Calculated properties

- hydroxylated monoclinic ZrO2(-111), with 2.3 terminal OH, 2.3 bridging OH and 2.3 H2O per nm², reaction O-H* + WF6 → O-WF5* + HF (first ligand exchange), 1.33 nm² cell: rev-vdW-DF2//r2SCAN+rVV10 (remark: r2SCAN+rVV10 missed its lab check on barriers; a higher saddle may lie on the way; the saddle covers only a later part of the step; the saddle covers only part of the step) reverse barrier (from the adsorbed products) 0.72 eV
- Si–N bond rupture upon NH3 attack on the silicon nitride model compound Si(NHSiH3)3-NH2 in aqueous media, associative attack at 1 molar etchant, with 3 more water molecules included explicitly: ωB97M-V/SMD//B3LYP-D4 (remark: this method missed its lab check) Gibbs energy of the reactant complex relative to the separated reactants (25 °C) 23.0 kJ/mol, Gibbs energy of the first transition state relative to the separated reactants (Si-O forms and H transfer, 25 °C) 68.8 kJ/mol, Gibbs energy of the first intermediate relative to the separated reactants (adduct, 25 °C) 67.9 kJ/mol, Gibbs energy of the second transition state relative to the separated reactants (H transfer, 25 °C) 73.1 kJ/mol, Gibbs energy of the second intermediate relative to the separated reactants (adduct, 25 °C) 9.6 kJ/mol, Gibbs energy of the third transition state relative to the separated reactants (Si-N forms, 25 °C) 66.3 kJ/mol